Simulation summary

PBEsol predicts that Ta2NbSi6 (C222) (remark: doubtful: it includes the strain energy of another functional's geometry) has a formation energy of -0.60 eV per atom. PBEsol predicts that Ag9AuIn2 (#65) has a formation energy of -0.06 eV per atom. PBE predicts that Al on the Hg site (Al_Hg) in a sheet of HgO4S (1 in 4) has a lattice constant a of 5.293 Å, a lattice constant b of 6.383 Å, a height between the outermost atoms of 3.994 Å, a mean distance from the doped site to its 4 nearest neighbours of 1.773 Å and a change in area per atom of 0.246 %. PBEsol predicts that Ga on the C site (Ga_C) in C2Na2Pd (#164) (under -2% of biaxial strain in the (0001) plane (on the ordered crystal's own axes), 1 in 12) has a lattice constant a of 4.370 Å, a lattice constant c of 5.228 Å, a mean distance from the doped site to its nearest neighbour of 1.844 Å and a change in volume per atom of -0.012 %.